Computed values

TiNb2Cu (space group P4mm), (110) surface, 9.2 Å film | DFT (r2SCAN) | average nearest-neighbor distance 2.667 angstrom | z_max − z_min of the slab's atomic positions 6.877 angstrom | shortest interatomic distance 2.631 angstrom
BaCoSi₂ (space group Pmmn), (100) face, 9.7 Å film | DFT (r2SCAN) | average nearest-neighbor distance 2.532 angstrom | z_max − z_min of the slab's atomic positions 8.678 angstrom | shortest interatomic distance 2.243 angstrom
GaSnBi, film with its surfaces parallel to the (110) planes, about 12 Å thick, with Al for the outermost Ga | DFT (PBEsol) | average nearest-neighbor distance 2.977 angstrom | separation of the outermost nuclei along the surface normal 9.690 angstrom | nearest-neighbor distance between a substituted site and the rest of the film 2.895 angstrom
Sc₅TiAs₆ (space group C2/m), (010) face, 17.0 Å film | DFT (r2SCAN) | average nearest-neighbor distance 2.654 angstrom | z_max − z_min of the slab's atomic positions 15.48 angstrom | shortest interatomic distance 2.578 angstrom
AuAlS₂ (space group C2/c), (001) face, 14.6 Å film | hybrid DFT (HSE06) | average nearest-neighbor distance 2.314 angstrom | z_max − z_min of the slab's atomic positions 13.35 angstrom | shortest interatomic distance 2.270 angstrom
Cr2Mn (space group P-3m1), (10-10) surface, 10.2 Å film | DFT (r2SCAN) | average nearest-neighbor distance 2.299 angstrom | z_max − z_min of the slab's atomic positions 8.778 angstrom | shortest interatomic distance 2.193 angstrom
Y₅Ru₄Ni (space group P4/mmm), (101) face, 13.2 Å film | DFT (r2SCAN) | average nearest-neighbor distance 2.750 angstrom | z_max − z_min of the slab's atomic positions 12.30 angstrom | shortest interatomic distance 2.346 angstrom
SrCaAuAl (space group Amm2), (010) face, 4.4 Å film | DFT (r2SCAN) | average nearest-neighbor distance 2.815 angstrom | z_max − z_min of the slab's atomic positions 3.762 angstrom | shortest interatomic distance 2.524 angstrom